DFT results

- Co3Sn5Sb (space group P2/m, No. 10): r2SCAN meta-GGA formation energy from the elements 0.08 eV/atom
- CoNi8 (space group I4/mmm): r2SCAN meta-GGA (remark: metallic, and in good metals electrons carry most of the heat) Pugh's ratio B/G 2.01, longitudinal elastic wave velocity (v_l) 6.33 km/s, transverse sound velocity 3.46 km/s, average acoustic velocity 3.86 km/s, θ_Debye 524 K, minimum lattice thermal conductivity 1.5 W/m-K
- C8H14O6 (space group P21, No. 4): HSE06 hybrid DFT computed min. direct gap 5.85 eV, computed E_g (with SOC) 5.83 eV
- MnAmO3 (space group Pnma, No. 62): HSE06 hybrid DFT computed min. direct gap 1.69 eV